{"formula": "Cu4 O5 Pt1", "sg": "P2/m", "case": "calculated at 600 K", "xc": "r2SCAN", "single-grain lattice thermal conductivity κ_l (a axis, 100 nm grain) [W/(m K)]": 9.7, "κ_L along b in a single 100 nm grain [W/(m K)]": 8.6, "lattice thermal conductivity κ_L of an individual 100 nm crystallite along the c axis [W/(m K)]": 9.5}
{"formula": "Ag2 Cd1 Sn1 Te4", "sg": "I-42m", "case": "calculated at 300 K", "xc": "r²SCAN+rVV10", "single-grain lattice thermal conductivity κ_l (a axis, 100 nm grain) [W/(m K)]": 0.76, "κ_L along b in a single 100 nm grain [W/(m K)]": 0.76, "lattice thermal conductivity κ_L of an individual 100 nm crystallite along the c axis [W/(m K)]": 0.56}
{"formula": "Ga1 O4 Ta1", "sg": "C2/m", "case": "calculated at 600 K", "xc": "r2SCAN", "single-grain lattice thermal conductivity κ_l (a axis, 100 nm grain) [W/(m K)]": 2.2, "κ_L along b in a single 100 nm grain [W/(m K)]": 3.4, "lattice thermal conductivity κ_L of an individual 100 nm crystallite along the c axis [W/(m K)]": 2.7}
{"formula": "Cl5 Cs1 Sr2", "sg": "Immm", "case": "calculated at 300 K", "xc": "r²SCAN+rVV10", "single-grain lattice thermal conductivity κ_l (a axis, 100 nm grain) [W/(m K)]": 0.90, "κ_L along b in a single 100 nm grain [W/(m K)]": 1.0, "lattice thermal conductivity κ_L of an individual 100 nm crystallite along the c axis [W/(m K)]": 0.75}
{"formula": "indium beta-alumina (InAl11O17)", "case": "calculated at 600 K", "xc": "r2SCAN", "single-grain lattice thermal conductivity κ_l (a axis, 100 nm grain) [W/(m K)]": 4.3, "κ_L along b in a single 100 nm grain [W/(m K)]": 4.3, "lattice thermal conductivity κ_L of an individual 100 nm crystallite along the c axis [W/(m K)]": 2.0}
{"formula": "As2 Ba2 Ge1", "sg": "P2_1/c", "case": "calculated at 600 K", "xc": "r²SCAN+rVV10", "single-grain lattice thermal conductivity κ_l (a axis, 100 nm grain) [W/(m K)]": 0.73, "κ_L along b in a single 100 nm grain [W/(m K)]": 0.81, "lattice thermal conductivity κ_L of an individual 100 nm crystallite along the c axis [W/(m K)]": 0.79}
{"formula": "NiMnCr2O6", "sg": "R3", "case": "at 600 K", "xc": "r²SCAN+U", "single-grain lattice thermal conductivity κ_l (a axis, 100 nm grain) [W/(m K)]": 7.7, "κ_L along b in a single 100 nm grain [W/(m K)]": 7.7, "lattice thermal conductivity κ_L of an individual 100 nm crystallite along the c axis [W/(m K)]": 7.4}
{"formula": "Ta4Rh5Sb5", "sg": "I-4", "case": "at 300 K", "xc": "r2SCAN", "single-grain lattice thermal conductivity κ_l (a axis, 100 nm grain) [W/(m K)]": 5.4, "κ_L along b in a single 100 nm grain [W/(m K)]": 5.4, "lattice thermal conductivity κ_L of an individual 100 nm crystallite along the c axis [W/(m K)]": 5.7}
{"formula": "Ba2 Mn2 O1 Sb2", "sg": "P6_3/mmc", "case": "calculated at 600 K", "xc": "r²SCAN+rVV10", "single-grain lattice thermal conductivity κ_l (a axis, 100 nm grain) [W/(m K)]": 1.8, "κ_L along b in a single 100 nm grain [W/(m K)]": 1.8, "lattice thermal conductivity κ_L of an individual 100 nm crystallite along the c axis [W/(m K)]": 1.3}
{"formula": "Ge2ON2", "sg": "Cmc21", "case": "at 600 K", "xc": "r2SCAN", "single-grain lattice thermal conductivity κ_l (a axis, 100 nm grain) [W/(m K)]": 7.7, "κ_L along b in a single 100 nm grain [W/(m K)]": 10, "lattice thermal conductivity κ_L of an individual 100 nm crystallite along the c axis [W/(m K)]": 11}
{"formula": "Cr3 Ga1 Te8 Zn2", "sg": "R-3m", "case": "calculated at 600 K", "xc": "r²SCAN+rVV10", "single-grain lattice thermal conductivity κ_l (a axis, 100 nm grain) [W/(m K)]": 1.6, "κ_L along b in a single 100 nm grain [W/(m K)]": 1.6, "lattice thermal conductivity κ_L of an individual 100 nm crystallite along the c axis [W/(m K)]": 1.4}
{"formula": "ordered BeTe0.5Se0.5", "sg": "P-4m2", "case": "calculated at 300 K", "xc": "r2SCAN", "single-grain lattice thermal conductivity κ_l (a axis, 100 nm grain) [W/(m K)]": 21, "κ_L along b in a single 100 nm grain [W/(m K)]": 21, "lattice thermal conductivity κ_L of an individual 100 nm crystallite along the c axis [W/(m K)]": 15}